DFT results

We ran r²SCAN on La8Ir24Ga15Bi [Cmm2] and found that its incompressibility is 179 GPa. We ran PBE0 on Hf12Sn3TcO32 [C2] and found that its atomic volume is 12 Å^3/atom.